Mo(CH2CHCH2)(CO)2 adsorbed on Mo(110) by r²SCAN+rVV10//rev-vdW-DF2 (remark: the same calculation in rev-vdW-DF2 missed its lab check) => energy of formation from Mo(s), CH4(g), H2O(g) and H2(g) 3.67 eV
NH2 adsorbed on Ru(0001) precovered with 2.0 tmm per nm², 1.02 nm² cell, tmm: trimethylenemethane by RPBE//rev-vdW-DF2 (remark: the same calculation in rev-vdW-DF2 missed its lab check on clean surfaces) => E_f (vs. NH3(g), H2(g)) -0.03 eV, change in E_ads with respect to the pristine surface (positive = less strongly bound) 0.15 eV
CH3CO adsorbed on Rh(111) by optB88-vdW//rev-vdW-DF2 (remark: the same calculation in rev-vdW-DF2 missed its lab check) => E_form (ref. CH4(g), H2O(g), H2(g)) 1.35 eV
substitutional F at the O site in amorphous InGaZnO4 quenched at 3 K/ps, O site, original bond lengths Ga–O 1.85 Å, Zn–O 1.97 and 2.14 Å, In–O 2.21 Å, E_F at the CBM, referenced to ½F2 and ½O2 by DD-PBE0 (remark: a learned potential made the glass; not checked against measurements; one site in one model; includes a lasting rearrangement of the glass) => charged-state formation energy (q = -1) 0.62 eV
Zn(Me-amd) adsorbed on Ir(111), Me-amd: N,N'-dimethylacetamidinate by optB88-vdW//rev-vdW-DF2 (remark: the same calculation in rev-vdW-DF2 missed its lab check; some starts fell apart, so it may be short-lived) => energy of formation from Zn(s), CH4(g), NH3(g) and H2(g) 2.29 eV